r²SCAN run on MgNiIn4 (space group No. 140) finished: optical absorption per unit volume of a small spherical particle in water between 400 and 700 nm = 8.6 μm²/μm³, optical absorption per unit volume of a small spherical particle in water between 700 and 1350 nm = 3.3 μm²/μm³
r²SCAN run on La3Ga2Al (space group No. 123) finished: ε_2^inter(0.5 eV) = 6.6, ε_2^inter(0.75 eV) = 24, ε_2^inter(1 eV) = 44, ε_2^inter(1.25 eV) = 55, ε_2^inter(1.5 eV) = 44, ε_2^inter(2 eV) = 22
r2SCAN+rVV10 run on rock-salt KBr finished: hull distance = 0.0 meV/atom, cohesive energy of the solid = 3.18 eV per atom, density = 2.83 g/cm^3 [lab value: cohesive energy = 138.6 kcal/mol, or 3.005 eV per atom, density = 2.75 g/cm³ (cubic, specific gravity)]
r²SCAN run on Pd15Cu4In (space group No. 123) finished: average Bader charge of Pd = -0.14 e, average Bader charge of Cu = 0.31 e, average Bader charge of In = 0.87 e
r2SCAN+rVV10 run on CsLiPu2S4 (space group No. 63) finished: hull distance = 0.0 meV/atom, cohesive energy of the solid = 4.70 eV per atom, density = 6.09 g/cm^3, formation energy E_f calculated with spin–orbit coupling (SOC) = -1.918 eV per atom
r²SCAN run on Ag2Au7Ge2 (space group No. 71) finished: reflectivity at 450 nm = 64 %, reflectivity at 550 nm = 71 %, reflectivity at 633 nm = 72 %, reflectivity at 650 nm = 72 %
r²SCAN run on C10H14Br2ClN (space group No. 2) finished: r2SCAN gap without SOC = 3.93 eV
HSE06 run on Sr2ZnAs2 (space group No. 36) finished: calculated minimum direct band gap = 1.18 eV, calculated E_gap with SO coupling = 1.14 eV
r2SCAN+U run on TlNi3O6 (space group No. 12) finished: hole effective density of states (Nv) at room temperature = 2.7e+20 cm⁻³, separation of the two highest valence bands in the VBM spin channel = 0.08 eV, magnitude of the VBM offset between spin channels = 1.11 eV
r²SCAN run on Pt2SnGe2 (space group No. 12) finished: electric field gradient V_zz at Sn = -23.7 ×10²¹ V/m², quadrupole asymmetry parameter for tin = 0.78, electric field gradient V_zz at Ge = -3.13 ×10²¹ V/m², quadrupole asymmetry parameter for germanium = 0.46, absolute value of the nuclear quadrupole coupling constant of germanium = 14.8 MHz, highest Ge NQR frequency = 2.43 MHz
r2SCAN+U run on SrAgCoF6 (space group No. 102) finished: calculated minimum direct band gap = 0.94 eV
r²SCAN run on Pd8Zn2S (space group No. 71) finished: average interband ε₂ between 800 and 2500 nm = 40
r2SCAN shifted to the HSE06 gap run on Ag2W2O7 (space group P-1) finished: principal refractive index at 589 nm (37° from a) = 2.25, n(589 nm) at 31° from the b axis = 2.32, refractive index (589 nm, 5° from c) = 2.41
r²SCAN run on K2ReF6 (space group No. 136) finished: m_h (∥ ab) = 38 m_e
r2SCAN+rVV10 run on Li3Sr2HgSb4 (space group P-4m2) finished: N(E_F) including spin-orbit coupling = 0.08 per eV per atom
r²SCAN run on CaNiIr2Ga4 (space group R-3m) finished: nearest-neighbour bond length d(Ni–Ga) = 2.51 Å, nearest-neighbour bond length d(Ir–Ga) = 2.54 Å, nearest-neighbour bond length d(Ca–Ga) = 3.06 Å
r²SCAN run on MgZr2Zn3 (space group No. 123) finished: ε_2^inter(3 eV) = 20, ε_2^inter(5 eV) = 6.8
r²SCAN run on Ti2NiP (space group No. 11) finished: real relative permittivity (n² − k²) at 633 nm = 5.4, imaginary permittivity ε″ at 633 nm = 18
r²SCAN run on Sc3CoC4 (space group No. 71) finished: single-crystal elastic constant C44 = 140 GPa, single-crystal elastic constant C55 = 130 GPa, single-crystal elastic constant C66 = 136 GPa
r2SCAN+rVV10 run on FrY5S8 (space group No. 12) finished: VB1–VB2 splitting = 0.00 eV
r²SCAN run on BaSr5Zn6 (space group No. 65) finished: width of the photon-energy range with hyperbolic dispersion = 0.00 eV, average interband ε₂ between 800 and 2500 nm = 28
r²SCAN run on Ag2Si2O5 (space group Pbcn) finished: electric field gradient V_zz at Ag = -8.81 ×10²¹ V/m², quadrupole asymmetry parameter for silver = 0.56, electric field gradient V_zz at Si = -2.35 ×10²¹ V/m², quadrupole asymmetry parameter for silicon = 0.18
r²SCAN run on CaIr2Al2 (space group No. 127) finished: ε_2^inter(0.5 eV) = 27, ε_2^inter(0.75 eV) = 23, ε_2^inter(1 eV) = 19, ε_2^inter(1.25 eV) = 18, ε_2^inter(1.5 eV) = 21, ε_2^inter(2 eV) = 14
r²SCAN run on ScFeIn5 (space group No. 123) finished: number of 5p electrons per indium atom in filled states = 2.1, band center ε_5p − E_F of occupied In states = -3.50 eV